Simulation summary

| Crystal | System | Functional | Shortest bond from adsorbate C to surface Hf [Å] | Shortest bond from adsorbate Al to surface O [Å] | Largest change in aluminum-carbon bond length on adsorption [Å] | Largest change in carbon-hydrogen bond length on adsorption [Å] |
|---|---|---|---|---|---|---|
| AlEt3 adsorbed on bare monoclinic HfO2(-111) | coverage 0.76 per nm², intact | r2SCAN+rVV10 | 2.63 | 1.78 | 0.144 | 0.010 |